DFT results

At the r²SCAN level, the (111) surface of CdZnSbAs [Pca21] shows a surface energy of 0.4 J/m².
At the r²SCAN level, CuVO3 [R-3c] shows a net magnetic moment of 0.0 μB per atom.
According to r2SCAN+U, NpLa2O4S [R-3m, no. 166] has a shear modulus of 49 GPa and a Young's modulus of 130 GPa.
At the r²SCAN level, YZrB4 [P6/mmm] (spin-orbit: if heavy) shows a phonon-limited resistivity at 300 K along the best direction in r2SCAN, with any correction for spin-orbit coupling of 8.49 μΩ cm, a ratio of the highest to the lowest resistivity by direction in r2SCAN, with any correction for spin-orbit coupling of 1.32, a phonon-limited resistivity at 77 K by Ziman's formula of 0.49 μΩ cm, a rise of the phonon-limited resistivity with temperature at 300 K in r2SCAN, with any correction for spin-orbit coupling of 0.508 % per K, a Drude lifetime of the electrons at 300 K in r2SCAN, with any correction for spin-orbit coupling of 19.2 fs and a plasma energy in r2SCAN, with any correction for spin-orbit coupling of 5.25 eV.
At the HSE level, VLiS2 [P63mc, no. 186] shows a calculated least direct gap of 1.49 eV.
According to r²SCAN, zinc-blende BP [F-43m, no. 216] (carriers: holes, per-atom: 0.1) has a superconducting temperature with 0.1 holes per atom in r2SCAN of 2.7 K, a superconducting temperature by anisotropic theory with 0.1 holes per atom in r2SCAN of 2.5 K, an electron-phonon coupling λ with 0.1 holes per atom in r2SCAN of 0.40 and a logarithmic mean energy of the phonons that couple with 0.1 holes per atom in r2SCAN of 60.9 meV.
At the isotropic Eliashberg theory in r2SCAN level, V3N [C2221, no. 20] (spin-orbit: if heavy) shows a superconducting temperature by isotropic Eliashberg theory in r2SCAN, with any correction for spin-orbit coupling of 1.4 K.
At the r2SCAN+U level, Cu2PdO4 [I41/a] shows a shear modulus of 23 GPa and a Young's modulus of 57 GPa.
According to r2SCAN+rVV10 with independent particles and HSE06's gap, at long wavelengths, Nb3Al5O12 [P-3c1, no. 165] has a long-wave birefringence by independent particles of 0.593 and a long-wave refractive index by independent particles of 2.39.
At the r²SCAN level, the (20-1) ZrO surface [C2/m, no. 12] shows a surface energy of 1.3 J/m².
According to r²SCAN, Ni2SmP2 [I4/mmm, no. 139] has a resistivity at 300 K of 17 μΩ cm.
According to r2SCAN+rVV10, the (10-10) surface of Sn4O3F2 [R3] has a surface energy of 0.3 J/m².